{"formula": "monoclinic HfO2", "sg": "P21/c", "case": "Ba on Hf's site next to Nb on Hf's site, charge -2, spin 1/2, about C1 symmetry, nucleus: O with 3 Hf at 2.02 to 2.38 Å, 1 O at 2.32 Å and 1 Nb at 2.38 Å, 2.38 Å from the atom with the most spin", "xc": "HSE06 hybrid DFT", "smallest-magnitude principal value of the ¹⁷O hyperfine tensor [MHz]": 0.79, "intermediate-magnitude principal value of the ¹⁷O hyperfine tensor [MHz]": 2.59, "principal component of A(¹⁷O) with the largest absolute value [MHz]": -5.46, "core-polarization contribution to the ¹⁷O isotropic hyperfine coupling constant [MHz]": 0.52}
{"formula": "α-Al2O3", "sg": "R-3c", "case": "Rh on Al's site, charge -1, spin 1/2, about C1 symmetry, nucleus: O with 4 Al at 1.81 to 2.01 Å, 4.27 Å from the atom with the most spin", "xc": "HSE06 hybrid DFT", "smallest-magnitude principal value of the ¹⁷O hyperfine tensor [MHz]": -3.50, "intermediate-magnitude principal value of the ¹⁷O hyperfine tensor [MHz]": -3.60, "principal component of A(¹⁷O) with the largest absolute value [MHz]": -5.43, "core-polarization contribution to the ¹⁷O isotropic hyperfine coupling constant [MHz]": 0.35}
{"formula": "ZrSiO4", "sg": "I41/amd", "case": "Al on Si's site next to F on O's site, charge -1, spin 1/2, about Cs symmetry, nucleus: O with 1 Si at 1.62 Å and 2 Zr at 2.15 to 2.34 Å, 2.34 Å from the atom with the most spin", "xc": "HSE06 hybrid DFT", "smallest-magnitude principal value of the ¹⁷O hyperfine tensor [MHz]": 0.23, "intermediate-magnitude principal value of the ¹⁷O hyperfine tensor [MHz]": 2.05, "principal component of A(¹⁷O) with the largest absolute value [MHz]": 2.15, "core-polarization contribution to the ¹⁷O isotropic hyperfine coupling constant [MHz]": -0.07}
{"formula": "α-quartz SiO2", "sg": "No. 154", "case": "Zr(Si)-Cu(i) associate, charge 0, spin 1/2, about C1 symmetry, nucleus: O with 1 Si at 1.59 Å and 1 Zr at 1.94 Å, 4.05 Å from the atom with the most spin", "xc": "HSE06 hybrid DFT", "remark": "this charge is never the stable one", "smallest-magnitude principal value of the ¹⁷O hyperfine tensor [MHz]": -12.5, "intermediate-magnitude principal value of the ¹⁷O hyperfine tensor [MHz]": -12.8, "principal component of A(¹⁷O) with the largest absolute value [MHz]": -15.1, "core-polarization contribution to the ¹⁷O isotropic hyperfine coupling constant [MHz]": -0.10}
{"formula": "HfSiO4", "sg": "No. 141", "case": "Y(Hf)-Y(Hf) associate, charge 0, spin 1, about C2h symmetry, nucleus: O with 1 Si at 1.62 Å, 1 Hf at 2.10 Å and 1 Y at 2.33 Å, 2.88 Å from the atom with the most spin, mean of 4 alike", "xc": "HSE06 hybrid DFT", "smallest-magnitude principal value of the ¹⁷O hyperfine tensor [MHz]": 0.51, "intermediate-magnitude principal value of the ¹⁷O hyperfine tensor [MHz]": 0.69, "principal component of A(¹⁷O) with the largest absolute value [MHz]": -4.44, "core-polarization contribution to the ¹⁷O isotropic hyperfine coupling constant [MHz]": 1.33}
{"formula": "monoclinic Ga2O3", "case": "Al(Ga)-Fe(Ga) associate, charge 0, spin 5/2, on the Ga site with 6 O at a mean 2.00 Å and the Ga site with 6 O at a mean 2.00 Å, about C1 symmetry, nucleus: O with 3 Ga at 1.86 to 2.08 Å and 1 Fe at 2.05 Å, 2.05 Å from the atom with the most spin", "xc": "HSE06 hybrid DFT", "smallest-magnitude principal value of the ¹⁷O hyperfine tensor [MHz]": -7.00, "intermediate-magnitude principal value of the ¹⁷O hyperfine tensor [MHz]": -7.17, "principal component of A(¹⁷O) with the largest absolute value [MHz]": -15.7, "core-polarization contribution to the ¹⁷O isotropic hyperfine coupling constant [MHz]": 2.29}
{"formula": "cubic Y2O3", "sg": "No. 206", "case": "Si(Y)-v(O) associate, charge +2, spin 1/2, on the Y site with 6 O at a mean 2.28 Å, about C1 symmetry, nucleus: O with 4 Y at 2.19 to 2.34 Å, 2.19 Å from the atom with the most spin", "xc": "HSE06 hybrid DFT", "smallest-magnitude principal value of the ¹⁷O hyperfine tensor [MHz]": -14.6, "intermediate-magnitude principal value of the ¹⁷O hyperfine tensor [MHz]": -15.5, "principal component of A(¹⁷O) with the largest absolute value [MHz]": -28.9, "core-polarization contribution to the ¹⁷O isotropic hyperfine coupling constant [MHz]": 3.18}